First-principles data

- monoclinic Ag2In2Te3Se (space group C2): r²SCAN+rVV10 bulk elastic modulus 46 GPa